[DFT-PBEsol] V2CP MAX phase (P6_3/mmc, #194), (11-20) surface plane, 6.1 Å film: γ_surf = 2.88 J m-2
[SevenNet-0 (machine-learned potential)] tetragonal Ga2AlAsSb2 (I-4m2, #119), (100) surface plane, 5.3 Å film: γ_surf = 0.05 J m-2